## ZrTiSn₂Se₈ in P2
DFT (LDA) results
average DOS within approximately ±0.4 eV of the Fermi level: 0.268 states/eV per atom

## Ta3Sn in Pm-3n, Si substituting for Sn, 1 in 8
DFT-PBEsol results
average DOS within approximately ±0.4 eV of the Fermi level: 0.941 states/eV per atom

## TiPdGe in P6̄2m, Hf_Ti, dopant: Hf, 11.1%
DFT-HSE06 results
average DOS within approximately ±0.4 eV of the Fermi level: 0.331 states/eV per atom

## VPt₂Se₆ in P3̄1m, In_Pt, dopant: In, 16.7%
rVV10 results
average DOS within approximately ±0.4 eV of the Fermi level: 0.549 states/eV per atom
spin polarisation near the Fermi level: 51.75 %
total magnetization of the cell: 3.763 μ_B
maximum spin magnetic moment on a single atom: 1.387 μ_B

## copper germanium sulfide in Imm2, Pb_Ge, 1 out of 5
HSEsol results
average DOS within approximately ±0.4 eV of the Fermi level: 0.143 states/eV per atom

## D03 AlCu3, bismuth dopant on an aluminum site, site fraction 1/8
DFT-HSE06 results
average DOS within approximately ±0.4 eV of the Fermi level: 0.232 states/eV per atom

## HfTi3N in Pmn21, neutral Ti vacancy (13-fold site), 30-atom cell
DFT-PBEsol results
average DOS within approximately ±0.4 eV of the Fermi level: 0.910 states/eV per atom

## TiNi₂Si₆ in P3̄m1, Vac_Si⁰ (next to 1 Ni, 3 Si and 3 Ti), 36-atom host supercell
optB88-vdW results
average DOS within approximately ±0.4 eV of the Fermi level: 0.351 states/eV per atom

## ScRh₂PtB in P4/mmm, Rh_Pt⁰, 30-atom host supercell
DFT-PBEsol results
average DOS within approximately ±0.4 eV of the Fermi level: 0.351 states/eV per atom

## Hf₂Co₃Si₄ in P2₁/c, Vac_Hf⁰, 36-atom host supercell
DFT-r2SCAN results
average DOS within approximately ±0.4 eV of the Fermi level: 0.476 states/eV per atom

## Sc3SiS2 in Immm, neutral H interstitial, 30-atom cell
AM05 results
average DOS within approximately ±0.4 eV of the Fermi level: 0.342 states/eV per atom

## Ca₆Cu₂PdAu₃ in Cmmm
DFT-PBEsol results
average DOS within approximately ±0.4 eV of the Fermi level: 0.569 states/eV per atom
VRH shear modulus G: 23.78 GPa
Young's modulus E in the Hill approximation: 62.03 GPa
highest phonon frequency at q = 0 for the cell used in the calculation: 214.8 cm-1
E_mix (ref. Ca₂PdAu and Ca₂CuAu, both P4/mmm): -2.432 meV atom⁻¹
Poisson's ratio (Voigt–Reuss–Hill average): 0.304

## Nb2VMo in F-43m, neutral V-on-Nb antisite (next to 4 Mo and 4 Nb), 32-atom cell
mBEEF results
average DOS within approximately ±0.4 eV of the Fermi level: 1.186 states/eV per atom

## Mg₂Pt₃Si in R3̄m
rSCAN results
average DOS within approximately ±0.4 eV of the Fermi level: 0.249 states/eV per atom

## HfZrNbN₃ in P6̄m2, Ti_Hf, 1 out of 8
DFT-r2SCAN results
average DOS within approximately ±0.4 eV of the Fermi level: 0.238 states/eV per atom

## SrCa₂LaIr in P2/m
DFT-PBEsol results
average DOS within approximately ±0.4 eV of the Fermi level: 0.743 states/eV per atom

## Sr₂IrGe in R3m, Ni_Ir, dopant: Ni, 14.3%
vdW-DF2 results
average DOS within approximately ±0.4 eV of the Fermi level: 0.765 states/eV per atom

## Cr₃Au₅ in Cmmm
DFT-HSE06 results
remark: not the ground state
average DOS within approximately ±0.4 eV of the Fermi level: 0.291 states/eV per atom
spin polarisation near the Fermi level: 11.93 %
maximum spin magnetic moment on a single atom: 4.148 μ_B

## lanthanum cuprate in Cmce, Bi_Cu, 1 out of 4
DFT-r2SCAN results
average DOS within approximately ±0.4 eV of the Fermi level: 0.145 states/eV per atom

## HfNb₄N₅ in I4/m, O_N (next to 2 Hf and 4 Nb), 1 out of 20
DFT-PBEsol results
average DOS within approximately ±0.4 eV of the Fermi level: 0.316 states/eV per atom

## MoReS2Te2 in Imm2
vdW-DF-cx results
average DOS within approximately ±0.4 eV of the Fermi level: 0.424 states/eV per atom

## γ-Nb4N3 in I4/mmm, Mg substituting for Nb (5-fold site), 25% Mg
LDA (VWN) results
average DOS within approximately ±0.4 eV of the Fermi level: 0.319 states/eV per atom

## TiTaMo₂ in P4/mmm
HSE12 results
average DOS within approximately ±0.4 eV of the Fermi level: 0.988 states/eV per atom

## NbPd₂ in Immm, Mn_Pd, dopant: Mn, 5.56%
EV93 results
average DOS within approximately ±0.4 eV of the Fermi level: 0.672 states/eV per atom
spin polarisation near the Fermi level: -6.60 %
total magnetization of the cell: 3.385 μ_B
maximum spin magnetic moment on a single atom: 3.405 μ_B